Computed values

1. indium gallium zinc oxide in R3m, Na_Zn center, ordered model, charge -1, no free-carrier scattering, 1e20 defects/cm³: HSE06 (partly with r2SCAN force constants) + T-matrix and Boltzmann transport (remark: the same calculation in r2SCAN missed its lab check on dopants that give free carriers; the defect's scattering is probably a little low; the change in the bonds probably reaches beyond the atoms calculated; the real, disordered material conducts heat much less well) mean phonon relaxation rate due to defect scattering at 0.5 THz 0.012 ns⁻¹, mean phonon relaxation rate due to defect scattering at 1 THz 0.17 ns⁻¹, mean phonon relaxation rate due to defect scattering at 1.5 THz 0.91 ns⁻¹, mean phonon relaxation rate due to defect scattering at 2 THz 2.2 ns⁻¹, mean phonon relaxation rate due to defect scattering at 3 THz 24 ns⁻¹, mean phonon relaxation rate due to defect scattering at 4 THz 18 ns⁻¹
2. SiCl2(CH3)2 on the (0001) surface of ruthenium: rev-vdW-DF2 ZPE change on adsorption 0 eV, net atoms-in-molecules (AIM) charge of the adsorbate 0.02 e, ΔΦ_ads at an area of 1.02 nm² per adsorbate -1.61 eV, harmonic ν_max of the adsorbate 3039 cm⁻¹
3. clean (110) surface of molybdenum, reaction MoO2Cl2 → MoO2Cl* + Cl* at a full inhibitor layer of benzotriazole (bound by benzotriazole → C6H5N3*; 2.0 per nm²), 1.54 nm² cell, gas at 10 Pa: transition-state theory on rev-vdW-DF2//r2SCAN+rVV10 (remark: not checked against measurements; the inhibitors move aside, over an unknown barrier; the product can fall back, so it assumes a further step that takes 1 s; with estimated vibrations) common logarithm of the net per-site reaction rate in s⁻¹ at 250 °C, competition from other reactions ignored -2.5, common logarithm of the net per-site reaction rate in s⁻¹ at 400 °C, competition from other reactions ignored -1.9, common logarithm of the net per-site reaction rate in s⁻¹ at 550 °C, competition from other reactions ignored -1.6
4. low-density amorphous SiO2, one HF molecule: transition-state theory on r2SCAN+rVV10 (remark: not checked against measurements; the glass is a bond-switching model; uncertain by an order of magnitude or more; a real film may be far more permeable; in some cells one of the path's saddles is unconfirmed, so the barrier may be too low, or a lower path may be missing) log10 of the permeability coefficient in mol/(m·s·Pa) at infinite dilution and 200 °C, median over 5 simulation cells -12.0, log10 of the permeability coefficient in mol/(m·s·Pa) at infinite dilution and 400 °C, median over 5 simulation cells -12.5, log10 of the permeability coefficient in mol/(m·s·Pa) at infinite dilution and 900 °C, median over 5 simulation cells -12.9
5. CH3CH(CH3)NCCH2* on Si-terminated CoSi2(111): rev-vdW-DF2 (remark: this method missed its lab check on binding energies) harmonic ΔG_ads at 200 °C, 10 Pa -0.92 eV, harmonic ΔG_ads at 300 °C, 10 Pa -0.62 eV, harmonic ΔG_ads at 400 °C, 10 Pa -0.31 eV
6. gas-phase dissociation GaMe2(Me-amd) → GaMe(Me-amd) + CH3, Me-amd: N,N'-dimethylacetamidinato: B2GP-PLYP-D3(BJ)//ωB97X-D3(BJ) (remark: not checked against measurements) BDE(0 K) 3.28 eV
7. the aqueous conversion of [Cu(NH2OH)(OH)(H2O)3]⁺ (square pyramidal, doublet, ligand bound by 1 amine N, protonated at O on N) to [Cu(NH2OH)(OH)(H2O)4]⁺ (octahedral, doublet, ligand bound by 1 amine N, protonated at O on N), balanced by liquid water; ligand, in any protonation state: hydroxylamine: LC-ωPBE-D3(BJ)/SMD//B3LYP-D4 with no outer waters (remark: not checked against measurements) standard Gibbs energy difference (products − reactants) at 25 °C 6.8 kJ mol⁻¹
8. isolated slab with 5 metal-atom layers built from bulk P42/nmc HfO2 in the (101) orientation, indexed on a 3.6 × 3.6 × 5.2 Å cell, 2×1 cell, bare: r2SCAN+rVV10 (remark: not checked against measurements) average bond length d_avg in cation layer 1 from the surface (mean of both sides of the slab) 2.155 Å, average bond length d_avg in cation layer 2 from the surface (mean of both sides of the slab) 2.150 Å, average bond length d_avg in cation layer 3 from the surface (mean of both sides of the slab) 2.151 Å
9. amorphous In-Ga oxide (In:Ga = 1:2), O atom (bonded to 3 Ga; 3.08 Å from the defect) at an O vacancy (charge +2; the missing O was bonded to 1 In and 2 Ga; nearest metals Ga at 1.8 Å, Ga at 2.2 Å, In at 2.7 Å, Ga at 3.5 Å and Ga at 3.5 Å): LAK on r2SCAN geometries (remark: such values missed their lab check; a learned potential made the glass; includes a lasting rearrangement of the glass) NQCC C_Q for ¹⁷O 4.45 MHz
10. Pt(MeCp)Me3 adsorbed on bare NiAl(110), coverage 1.08 per nm², intact: rev-vdW-DF2 (remark: the same calculation in r2SCAN+rVV10 missed its lab check) adsorption energy E_ads (negative = exothermic) -0.64 eV
11. gallium interstitial in amorphous SiO2, charge +2, Fermi level at mid-gap, mean over cells' lowest sites: PBEsol on r2SCAN geometries (remark: not checked against measurements; a learned potential made the glass) formation energy with μ_Ga = E(bulk Ga) 3.97 eV, formation energy with μ_Ga set to the energy of an isolated Ga atom 0.91 eV
12. bare, unpassivated (0001) surface of the α polymorph of Al2O3, Cl atom (bonded to Mo, and to Al of the surface; one of 2 alike) of intact adsorbed MoOCl4, coverage 0.73 per nm²: HSE06 ΔSCF on r2SCAN+rVV10 geometries (remark: not checked against measurements; partly dissociated, with a bond stretched by over 18%; a bond of the surface opens) ΔEB(Cl 2p3/2) relative to Mo-bonded Cl in MoOCl4 gas -1.31 eV
13. a-Ga2O3, Ga atom (bonded to 5 O; 3.60 Å from the defect) at interstitial H (charge +1; as a hydroxyl; nearest metals Ga at 2.5 Å, Ga at 2.6 Å, Ga at 2.6 Å, Ga at 3.2 Å and Ga at 3.3 Å): DFT (r2SCAN) (remark: such values missed their lab check; a learned potential made the glass) quadrupole interaction constant C_Q of the ⁷¹Ga nucleus 20.6 MHz, asymmetry parameter of the nuclear quadrupole interaction 0.08
14. polar orthorhombic HfO2 (space group Pca2_1) with 3.12% of the cations replaced by Al and 3.12% by V, stress-free, one quasi-random Hf30AlVO64 cell, single domain, axis 1 the long one and 3 along the polarization as counted from fluorite: DFT (PBEsol) (remark: not checked against measurements) piezoelectric coefficient d33 -1.6 pm/V, piezoelectric coefficient d31 -7.1 pm/V, piezoelectric coefficient d32 -1.6 pm/V, piezoelectric coefficient d15 -6.0 pm/V, piezoelectric coefficient d24 10.5 pm/V, piezoelectric strain coefficient d33,f of a laterally clamped film, along c -3.99 pm/V
15. HCO(a) → CH(a) + O(a) on the Rh(211) facet: rev-vdW-DF2 (remark: this method missed its lab check) reaction barrier measured from the adsorbed reactant 0.69 eV
16. silicon, nearest-neighbor Sn_Si–C_i pair, charge +1, spin 1/2, about Cs symmetry, nucleus: Si with 4 Si at 2.31 to 2.36 Å, 3.39 Å from the atom with the most spin, mean of 2 alike: hybrid DFT (HSE06) (remark: sensitive to the k-mesh) Voronoi spin population of the atom 0.040 electrons, s-orbital spin population in the atom's PAW sphere 0.004 electrons, atomic p spin population ρp (PAW sphere) 0.017 electrons, d contribution to the site's PAW-sphere spin magnetisation 0.001 electrons